First-principles data

compound	system	functional	remark	result
α-cristobalite SiO2(101) with a single-silanol density of 4.9 nm⁻²	band of the O-H stretch of OH bonded to Hf and Si (one mode per cell) at the reacting site after the step O-HfBr3* + H2O → O-HfBr2(OH)* + HBr (earlier: HfBr4 binds at O-H and loses Br as HBr), 1.6 nm² per periodic cell	r²SCAN+rVV10	not checked against measurements; the product may have lower forms	infrared intensity (per cell, field normal to the surface) 8.7 km/mol
Si	tantalum interstitial defect, defect charge +2, spin moment 3 μ_B, concentration 1·10²⁰ cm⁻³, neglecting scattering by free electrons and holes	HSE06 (partly with r²SCAN force constants) + T-matrix and Boltzmann transport	the same calculation in r2SCAN missed its lab check on dopants that give free carriers; leaves out scattering by the defect's spin or reorientation	mean phonon-defect scattering rate (1 THz) 1.3 ns⁻¹; mean phonon-defect scattering rate (1.5 THz) 8.9 ns⁻¹; mean phonon-defect scattering rate (2 THz) 45 ns⁻¹; mean phonon-defect scattering rate (3 THz) 330 ns⁻¹; mean phonon-defect scattering rate (4 THz) 180 ns⁻¹; mean phonon-defect scattering rate (6 THz) 180 ns⁻¹
bare NiSi(010), in the setting Pnma, whose b is the shortest axis	surface Si atom (bonded to 4 Ni and Si, and to N of the adsorbate; 0.1 Å above the adsorbate-free surface's top heavy atom; one of 2 alike) beside intact adsorbed Zr(NMe2)4, coverage 0.44 per nm²	PBEsol ΔSCF on r²SCAN+rVV10 geometries	its lab check passed, but had no case like this; the thin slab distorts; the surface is metastable, as it has a lower form; partly dissociated, with a bond stretched by over 18%	core-level Si 2p3/2 binding energy (from the Fermi level, calibrated to one measured line) 99.83 eV; core-level Si 2p3/2 binding-energy shift (relative to the substrate's own line) 0.06 eV
AlN	yttrium-boron pair (Y_Al–B_Al), charge +1, spin 1/2, about Cs symmetry, nucleus: Al with 4 N at 1.85 to 1.91 Å, 1.91 Å from the atom with the most spin, mean of 2 alike	DD-PBE0 on HSE06 geometries	the sign means little, as η is near 1	quadrupole coupling eQVzz/h of ²⁷Al 5.18 MHz